Q: What does r2SCAN meta-GGA give for ZrRh2Cu in P4/mmm?
A: The absorption cross section per unit volume of a small sphere in water from 400 to 700 nm is 7.2 μm²/μm³ and the absorption cross section per unit volume of a small sphere in water from 700 to 1350 nm is 4.5 μm²/μm³.

Q: What does r2SCAN+rVV10 give for Ba2IrCuN in P4/mmm, #123?
A: The absorption cross section per unit volume of a small sphere in water from 400 to 700 nm is 20 μm²/μm³ and the absorption cross section per unit volume of a small sphere in water from 700 to 1350 nm is 7.3 μm²/μm³.

Task: estimate the r2SCAN meta-GGA result for Sc5Ni4Pt in P4/mmm, #123.
Answer: absorption cross section per unit volume of a small sphere in water from 400 to 700 nm 23 μm²/μm³ and absorption cross section per unit volume of a small sphere in water from 700 to 1350 nm 8.2 μm²/μm³

Task: estimate the r2SCAN meta-GGA result for Ir3Zn5 in Cmmm, #65.
Answer: absorption cross section per unit volume of a small sphere in water from 400 to 700 nm 17 μm²/μm³ and absorption cross section per unit volume of a small sphere in water from 700 to 1350 nm 6.2 μm²/μm³

Task: estimate the r2SCAN meta-GGA result for Sr2ZnAl4Si3 in P-4m2.
Answer: absorption cross section per unit volume of a small sphere in water from 400 to 700 nm 12 μm²/μm³ and absorption cross section per unit volume of a small sphere in water from 700 to 1350 nm 4.6 μm²/μm³

Q: What does r2SCAN meta-GGA give for VPtAl2 in P4/mmm, #123?
A: The absorption cross section per unit volume of a small sphere in water from 400 to 700 nm is 15 μm²/μm³ and the absorption cross section per unit volume of a small sphere in water from 700 to 1350 nm is 5.9 μm²/μm³.

Task: estimate the r2SCAN meta-GGA result for La2Pd3Al4Si in P-4m2, #115.
Answer: absorption cross section per unit volume of a small sphere in water from 400 to 700 nm 21 μm²/μm³ and absorption cross section per unit volume of a small sphere in water from 700 to 1350 nm 6.1 μm²/μm³

Task: estimate the r2SCAN meta-GGA result for Pt3Se4 in Fd-3m, #227.
Answer: absorption cross section per unit volume of a small sphere in water from 400 to 700 nm 19 μm²/μm³ and absorption cross section per unit volume of a small sphere in water from 700 to 1350 nm 3.6 μm²/μm³